Simulation summary

elementary step Ti(N(CH3)2)2Cl2* + AlCl2* → Ti(N(CH3)2)2Cl* + AlCl3* over the Al-terminated (110) surface of γ-TiAl | r2SCAN+rVV10//rev-vdW-DF2 (remark: the same calculation in rev-vdW-DF2 missed its lab check; the slab's lower magnetic state isn't used) | energy barrier measured from the isolated adsorbed reactants: 0.49 eV
substitutional Cl at a lattice site 0.7 Å below the stepped Mo(321) surface, Cl does not stay on-site when relaxed | rev-vdW-DF2 (remark: run without spin, though it may be magnetic; metastable, as the impurity lies lower away from the site) | perpendicular height of chlorine measured from the outermost atoms of the clean surface: 1.08 angstrom | displacement Δr of Cl from its nominal lattice site: 2.06 angstrom | nearest-neighbor Cl–Mo distance: 2.49 angstrom | net Bader charge of Cl: -0.63 e | largest host-lattice atomic displacement u_max: 0.11 angstrom
gaseous AsCl2(SMe), name: dichloro(methanethiolato)arsine | ωB97M-V//ωB97X-D3(BJ) | ΔE_relax (cation, neutral geometry → cation geometry): -0.38 eV | energy change of the anion on relaxation from the neutral geometry: -1.47 eV
W(CO)4(ads) → W(CO)3(ads) + CO(ads) on W(110) | RPBE//rev-vdW-DF2 (remark: the barrier may be far too high, as the path may not begin at the reactant's lowest pose) | energy barrier for the surface reaction from the adsorbed initial state: 0.68 eV
gaseous RuCl2(NH2), name: amidodichlororuthenium | ωB97X-D3(BJ) | q_Hirshfeld(Ru): 0.47 e | Hirshfeld charge q(Cl) per atom: -0.25 e | net Hirshfeld charge on the amido (NH2) group: 0.02 e | Hirshfeld atomic spin population of ruthenium: 0.98 | Hirshfeld spin population on each Cl atom: 0.01 | Hirshfeld spin on NH2: -0.01
β-silicon nitride, silicon-site germanium, charge -1, spin 1/2, about Cs symmetry, nucleus: Si with 4 N at 1.73 to 1.74 Å, 4.51 Å from the atom with the most spin | HSE06 (remark: this charge is never the stable one) | spin density integrated over the atom's Voronoi cell: 0.005 electrons | atomic s spin population ρ_s (PAW sphere): 0.002 electrons | p-orbital spin population in the atom's PAW sphere: 0.002 electrons
AlPt (space group P213, cubic), free-standing (100) slab, 0.98 nm thick,, 8 atomic planes, Al/Pt-terminated top and bottom, each cut 0.92 Å above the next Al/Pt plane, 300 K, J ∥ higher-σ in-plane <100> axis | PBEsol + non-self-consistent spin-orbit coupling on rescaled r2SCAN geometries (remark: not checked against measurements) | ballistic conductance normalised to width: 4.92 G₀/nm | ballistic conductance per unit area: 0.391 ×10¹⁵ S/m² | ballistic conductance per area normalized to the bulk value: 1.98 | fraction of bulk conductivity at the same constant scattering time: 1.81
the first transition state in the aqueous cleavage of the Si-C bond of Si(OSiH3)3-CH3 (a cluster model of a low-k organosilicate) by water, 3 further explicit waters, in pure water, associative path; at this point: Si-O forms and 2 H transfers | B3LYP-D4/C-PCM | silicon–carbon separation along the bond to the leaving group: 1.883 angstrom | imaginary frequency magnitude: 386 1/cm | bond-forming Si–O distance: 1.824 angstrom | entering group–reaction centre–leaving group angle: 90 degrees
cubic yttria (space group Ia-3, cubic), carbon interstitial defect, lowest-energy structure on the migration pathway | PBEsol (remark: a rival form or path lies close; not checked against measurements) | relaxation volume in charge state +4 with the Fermi level at the valence band maximum: 17.8 Å3 | relaxation volume (charge state +4, electron reservoir at the CBM): 34.2 Å3
beta-gallium(III) oxide, defect pair of gallium-site tin and a gallium-site vacancy, lowest-energy structure on the migration pathway | HSE06 (remark: depends on the cell's size; not checked against measurements) | relaxation volume in charge state -2 with the Fermi level at the valence band maximum: 8.1 Å3 | relaxation volume (charge state -2, electron reservoir at the CBM): -6.8 Å3
H-terminated Si(001)-(2×1), band of the scissor of BH2 bonded to two Ge (one mode per cell) at the reacting site after the step BH3(g) + H* → BH2* + H2(g) (at a surface Ge atom next to Ge), slab model with a cell area of 2.4 nm² | PBEsol (remark: not checked against measurements; the product may have lower forms) | out-of-plane IR intensity per cell: 6.9 km/mol
Hf2PbC (space group P63/mmc), r2SCAN structure | r2SCAN+SOC | mean Fermi velocity v_F: 7.12 ×10⁵ m/s